clean GaP(110), etch step *PH + HF(g) → F (on 1 Ga) + *PH-H (HF splitting its H-F bond; once the site has reacted with 1 HF), 1.25 nm² cell; rev-vdW-DF2//r²SCAN+rVV10 (remark: not checked against measurements; other bonds change too); ΔE$_{rxn}$ for the same dissociation from isolated reactants to the lowest-energy product located (not necessarily the bonding shown in the equation): -0.60 eV
clean m-HfO$_2$(001), etch step ClF3(g) → ClF (near the surface, with no covalent bond to it) + F (on 1 Hf and 1 O) + F (on 2 Hf) (ClF3 breaking its Cl-F bond), 1.06 nm² cell; RPBE//r²SCAN+rVV10 (remark: not checked against measurements; the surface is metastable, as it has a lower form); ΔE$_{rxn}$ for the same dissociation from isolated reactants to the lowest-energy product located (not necessarily the bonding shown in the equation): -1.51 eV
clean (10$\bar{1}$0) face of beta-Si$_3$N$_4$, etch step HBr(g) → Br (on 1 Si) + H (on 1 N) (HBr splitting its H-Br bond, starting over Si and N), 1.32 nm² cell; r²SCAN+rVV10 (remark: not checked against measurements; other bonds change too); reaction energy of the same dissociation, from separated reactants to the lowest product found (bonding may differ from the equation): -4.24 eV